Crystal, Space group, Case, measured, Functional, Remark, Result
ZrCo2, Fd-3m, with the lattice vectors of ZrW2, -, vdW-DF, -, density of states within about 0.2 eV of the Fermi energy 1.749 states/eV per atom; spin polarization P close to the Fermi level -50.49 %; maximum site-projected spin moment 1.308 Bohr magnetons
WPCl, P-6m2, external pressure of 1 GPa, -, DFT (LDA), -, density of states within about 0.2 eV of the Fermi energy 0.628 states/eV per atom
GaGe, I-4m2, with the lattice vectors of SnGe, -, DFT-PBEsol, -, density of states within about 0.2 eV of the Fermi energy 0.579 states/eV per atom
Si2GeSn, P3m1, "-4.5% biaxial strain in the (0001) plane, other dimensions held", -, rVV10, -, density of states within about 0.2 eV of the Fermi energy 0.290 states/eV per atom; E_strain 46.65 meV/atom; average in-plane stress (tensile positive) -7.236 GPa
Au3Ag2In2Sb3, Pm, -, -, DFT-r2SCAN, -, density of states within about 0.2 eV of the Fermi energy 0.318 states/eV per atom
PdNiSi2, Pmn21, -, -, DFT (LDA), -, density of states within about 0.2 eV of the Fermi energy 0.267 states/eV per atom
Hf2Ag, I4/mmm, -, -, optB86b-vdW, -, density of states within about 0.2 eV of the Fermi energy 0.421 states/eV per atom; average Fermi velocity 4.629 10⁵ m/s
Sr2FeTeO6, I4/m, -, -, DFT-r2SCAN, doubtful, density of states within about 0.2 eV of the Fermi energy 0.088 states/eV per atom; spin polarization P close to the Fermi level -63.39 %
InS, Fm-3m, -, -, DFT-r2SCAN, -, density of states within about 0.2 eV of the Fermi energy 0.469 states/eV per atom; average Fermi velocity 7.920 10⁵ m/s; Voigt–Reuss–Hill shear modulus 11.10 GPa; isotropic Young's modulus in the Voigt–Reuss–Hill (VRH) scheme 31.53 GPa; elastic constant C11 72.94 GPa; elastic constant C12 62.77 GPa
Ta3As5, Pmmm, external pressure of 4 GPa, -, SCAN, -, density of states within about 0.2 eV of the Fermi energy 0.521 states/eV per atom
CoPd2Si6, I4/mmm, -, -, DFT-PBEsol, -, density of states within about 0.2 eV of the Fermi energy 0.221 states/eV per atom
InCu3O2, R-3m, -, -, DFT-PBE, -, density of states within about 0.2 eV of the Fermi energy 0.083 states/eV per atom
MnFePd3Ni3, Pmm2, uniaxial strain ∥ [001]: +0.8%, -, DFT-PBEsol, -, density of states within about 0.2 eV of the Fermi energy 0.720 states/eV per atom; spin polarization P close to the Fermi level -37.65 %; maximum site-projected spin moment 3.599 Bohr magnetons; E_strain 0.353 meV/atom; applied uniaxial stress (σ > 0 for tension) 1.154 GPa
rhombohedral Sb, R-3m, -0.75% biaxial strain in the (10-10) plane, -, DFT-PBE, "doubtful: the k-mesh, or the interpolation on it, may be too coarse", density of states within about 0.2 eV of the Fermi energy 0.077 states/eV per atom
ordered PdGe0.5Si0.5, P4/mmm, -, -, DFT-PBE, -, density of states within about 0.2 eV of the Fermi energy 0.435 states/eV per atom; average Fermi velocity 7.627 10⁵ m/s; Voigt–Reuss–Hill shear modulus 21.99 GPa; isotropic Young's modulus in the Voigt–Reuss–Hill (VRH) scheme 62.65 GPa; elastic constant C11 168.3 GPa; elastic constant C12 118.9 GPa
calcite-type FeCO3, -, -, "ordered moment = 5 μB (calcite type, for Fe, neutron diffraction)", DFT-PBE, -, density of states within about 0.2 eV of the Fermi energy 0.900 states/eV per atom; spin polarization P close to the Fermi level -100 %; maximum site-projected spin moment 3.642 Bohr magnetons
La2FeAlO6, P4/mmm, -, -, DFT-PBEsol, -, density of states within about 0.2 eV of the Fermi energy 0.256 states/eV per atom; spin polarization P close to the Fermi level -57.87 %
VS2, -, free-standing 2D crystal, -, DFT (LDA), -, density of states within about 0.2 eV of the Fermi energy 0.770 states/eV per atom
ZrWN2, P4/mmm, -, -, DFT-PBE, -, density of states within about 0.2 eV of the Fermi energy 0.533 states/eV per atom; average Fermi velocity 5.946 10⁵ m/s
Cr3Si, Fm-3m, +1% isotropic strain within the (110) plane, -, DFT-PBE, doubtful, density of states within about 0.2 eV of the Fermi energy 0.701 states/eV per atom; average Fermi velocity 2.473 10⁵ m/s; spin polarization P close to the Fermi level -42.12 %; maximum site-projected spin moment 1.461 Bohr magnetons; E_strain 2.292 meV/atom; average in-plane stress (tensile positive) 3.229 GPa
Ta2NbGe6, C222, -, -, BLYP, -, density of states within about 0.2 eV of the Fermi energy 0.387 states/eV per atom
Mn2FeCo, P4mm, -, -, DFT-PBE, -, density of states within about 0.2 eV of the Fermi energy 0.948 states/eV per atom; average Fermi velocity 1.898 10⁵ m/s; spin polarization P close to the Fermi level 55.80 %; maximum site-projected spin moment 2.588 Bohr magnetons
MoN, P63/mmc, +1.6% isotropic strain within the (0001) plane, -, revPBE, -, density of states within about 0.2 eV of the Fermi energy 0.394 states/eV per atom
Al2Cu, P4/mmm, -, -, revPBE, -, density of states within about 0.2 eV of the Fermi energy 0.305 states/eV per atom
ordered In0.875Ga0.125, Cmmm, uniaxial strain ∥ [100]: -0.75%, -, DFT-PBE, -, density of states within about 0.2 eV of the Fermi energy 0.454 states/eV per atom; applied uniaxial stress (σ > 0 for tension) -0.434 GPa
TaWSe4, P-6m2, with the lattice vectors of TaWS4, -, rev-vdW-DF2, -, density of states within about 0.2 eV of the Fermi energy 0.478 states/eV per atom
MnS2, -, free-standing 2D crystal, -, DFT (LDA), not the ground state, density of states within about 0.2 eV of the Fermi energy 0.570 states/eV per atom; spin polarization P close to the Fermi level -20.66 %; maximum site-projected spin moment 2.289 Bohr magnetons
Mn3GeO4, Cm, -, -, rev-vdW-DF2, -, density of states within about 0.2 eV of the Fermi energy 0.466 states/eV per atom; spin polarization P close to the Fermi level -4.31 %; maximum site-projected spin moment 4.187 Bohr magnetons
CaNbO3, Pm-3m, on the lattice of CaTiO3, -, WC, -, density of states within about 0.2 eV of the Fermi energy 0.202 states/eV per atom
SrEuTi2O6, I-42m, -, -, DFT (LDA), -, density of states within about 0.2 eV of the Fermi energy 0.561 states/eV per atom; spin polarization P close to the Fermi level 67.62 %; maximum site-projected spin moment 6.438 Bohr magnetons
Ni3Al2Sb2, Cm, -, -, DFT-PBE, -, density of states within about 0.2 eV of the Fermi energy 0.420 states/eV per atom
NiIn2, P-3m1, -, -, DFT-PBEsol, -, density of states within about 0.2 eV of the Fermi energy 0.601 states/eV per atom; average Fermi velocity 6.011 10⁵ m/s